Relaxed structures from a DFT study of the reaction AsH2* + H* → AsH* + H2(g) (elimination from an adsorbed fragment; the group's H leaves with the other site's H, and its As atom bonds to that site) at two bonded surface atoms (Ga-AsH2 and As-H) on otherwise clean GaAs(110)

They can include metastable forms and reference structures, such as a clean host or a free molecule. Learned potentials proposed many of the starting structures, and made any amorphous part.

A slab (As31Ga30H15), relaxed in r2SCAN+rVV10 with the first 24 atoms held:
76
Lattice="11.9806 0 0 0 11.2954 0 0 0 27.5" pbc="T T F"
H 0 0.529 6.033
H 3.994 0.529 6.033
H 7.987 0.529 6.033
H 1.997 3.73 6
H 5.99 3.73 6
H 9.984 3.73 6
H 0 6.176 6.033
H 3.994 6.176 6.033
H 7.987 6.176 6.033
H 1.997 9.378 6
H 5.99 9.378 6
H 9.984 9.378 6
As 0 1.412 7.282
As 3.994 1.412 7.282
As 7.987 1.412 7.282
Ga 1.997 2.824 7.282
Ga 5.99 2.824 7.282
Ga 9.984 2.824 7.282
As 0 7.06 7.282
As 3.994 7.06 7.282
As 7.987 7.06 7.282
Ga 1.997 8.472 7.282
Ga 5.99 8.472 7.282
Ga 9.984 8.472 7.282
Ga 4.004 5.573 9.243
Ga 7.983 5.571 9.24
Ga 11.975 5.571 9.238
Ga 0 11.219 9.241
Ga 3.995 11.214 9.227
Ga 7.985 11.224 9.244
As 1.998 4.168 9.287
As 5.991 4.152 9.305
As 9.982 4.159 9.294
As 1.996 9.805 9.295
As 5.992 9.805 9.295
As 9.981 9.811 9.289
As 4 1.331 11.23
Ga 1.992 2.737 11.247
As 7.987 1.32 11.265
As 11.977 1.321 11.264
Ga 6.004 2.75 11.299
Ga 9.978 2.745 11.27
As 3.998 6.954 11.276
As 7.993 6.957 11.266
As 11.967 6.964 11.258
Ga 1.993 8.367 11.255
Ga 5.999 8.377 11.263
Ga 9.978 8.395 11.26
As 1.993 4.201 13.227
As 1.986 9.806 13.249
As 9.967 9.839 13.247
Ga 4 11.174 13.204
As 6.002 4.117 13.313
As 9.972 4.16 13.278
Ga 4.045 5.579 13.344
Ga 7.961 5.584 13.329
Ga 11.958 5.598 13.319
As 6.019 9.818 13.258
Ga 11.975 11.235 13.316
Ga 7.982 0.005 13.355
Ga 1.83 2.409 14.802
Ga 2.002 7.969 14.811
Ga 6.006 7.981 14.826
Ga 9.988 8.002 14.801
Ga 9.949 2.327 14.861
As 4.032 1.427 15.112
Ga 6.169 2.78 15.382
As 7.983 1.136 15.52
As 11.947 1.118 15.509
As 4.002 6.805 15.492
As 8.008 6.804 15.484
As 11.978 6.8 15.476
H 3.839 0.483 16.276
As 5.927 4.064 17.448
H 4.42 3.87 17.457
H 6.137 2.779 18.244

A slab (As31Ga30H13), relaxed in r2SCAN+rVV10 with the first 24 atoms held:
74
Lattice="11.9806 0 0 0 11.2954 0 0 0 27.5" pbc="T T F"
H 0 0.529 6.033
H 3.994 0.529 6.033
H 7.987 0.529 6.033
H 1.997 3.73 6
H 5.99 3.73 6
H 9.984 3.73 6
H 0 6.176 6.033
H 3.994 6.176 6.033
H 7.987 6.176 6.033
H 1.997 9.378 6
H 5.99 9.378 6
H 9.984 9.378 6
As 0 1.412 7.282
As 3.994 1.412 7.282
As 7.987 1.412 7.282
Ga 1.997 2.824 7.282
Ga 5.99 2.824 7.282
Ga 9.984 2.824 7.282
As 0 7.06 7.282
As 3.994 7.06 7.282
As 7.987 7.06 7.282
Ga 1.997 8.472 7.282
Ga 5.99 8.472 7.282
Ga 9.984 8.472 7.282
Ga 0.006 5.581 9.248
Ga 3.986 5.576 9.247
Ga 7.988 5.571 9.233
Ga 0.002 11.222 9.246
Ga 3.991 11.216 9.241
Ga 7.99 11.213 9.238
As 1.994 4.158 9.299
As 5.989 4.171 9.276
As 9.989 4.167 9.29
As 1.995 9.803 9.3
As 5.986 9.804 9.294
As 9.989 9.803 9.293
As 4.002 1.345 11.246
Ga 6.006 2.74 11.225
As 7.996 1.32 11.25
As 11.979 1.314 11.275
Ga 1.989 2.747 11.279
Ga 9.99 2.743 11.256
As 3.978 6.945 11.291
As 0.007 6.957 11.287
As 7.98 6.964 11.251
Ga 2.001 8.401 11.289
Ga 5.976 8.375 11.259
Ga 9.984 8.371 11.256
As 5.987 4.141 13.207
As 6.01 9.824 13.242
As 9.973 9.804 13.243
Ga 4.078 0.025 13.317
As 1.987 4.128 13.313
As 9.961 4.171 13.256
Ga 7.964 5.593 13.305
As 2.04 9.881 13.27
Ga 11.961 11.224 13.337
Ga 7.993 11.251 13.307
Ga 0.002 5.575 13.356
Ga 3.999 5.567 13.368
Ga 1.777 2.249 14.838
Ga 9.87 2.33 14.807
Ga 2.006 8.023 14.809
Ga 5.991 7.996 14.813
Ga 9.981 7.976 14.814
Ga 6.176 2.659 15.1
As 7.934 1.092 15.488
As 11.791 1.101 15.515
As 0.014 6.822 15.488
As 3.993 6.822 15.495
As 7.978 6.785 15.47
As 3.629 0.913 15.597
As 4.463 3.006 16.71
H 5.164 2.147 17.757
